[GGA-PBEsol] Li1 P1 Zn1 in #186: hole effective mass (harmonic mean over directions) = 0.242 mₑ, Hill-averaged shear modulus GH = 47.81 GPa, Young's modulus E in the Hill approximation = 117.3 GPa, C11 = 146.1 GPa, C12 = 62.46 GPa
[GGA-PBEsol] C1 O3 Sr1 in #160: hole effective mass (harmonic mean over directions) = 1.793 mₑ, Hill-averaged shear modulus GH = 31.61 GPa, Young's modulus E in the Hill approximation = 79.80 GPa, C11 = 151.7 GPa, C12 = 46.72 GPa [experimental value: C1 O3 Sr1 (strontianite (aragonite type), Pnma): shear modulus 32 GPa (single crystal, 298 K, aggregate from single-crystal stiffnesses, Brillouin spectroscopy)]
[r²SCAN] Cl6 Mn1 Na1 Sc1 in #149 (remark: doubtful): hole effective mass (harmonic mean over directions) = 3.050 mₑ
[WC] ordered Rb0.5Li0.5Br in #71 (remark: doubtful): hole effective mass (harmonic mean over directions) = 1.189 mₑ
[r²SCAN] ordered Cd0.8Hg0.2Se0.4Te0.6 in #160: hole effective mass (harmonic mean over directions) = 0.135 mₑ
[DFT-LDA] ordered Cd0.5Zn0.5SnO2 in #6: hole effective mass (harmonic mean over directions) = 0.609 mₑ, Hill-averaged shear modulus GH = 32.45 GPa, Young's modulus E in the Hill approximation = 84.21 GPa, Voigt-Reuss-Hill Poisson ratio ν_VRH = 0.297, longitudinal acoustic velocity (polycrystalline average) = 4.095 km s⁻¹, transverse acoustic velocity vT in polycrystalline form = 2.199 km s⁻¹
[PBEsol+D3] Zn2CdTeO6 in R3 (remark: doubtful): hole effective mass (harmonic mean over directions) = 1.807 mₑ
[AM05] Sr2Zn2Sb2O in P63/mmc: hole effective mass (harmonic mean over directions) = 0.129 mₑ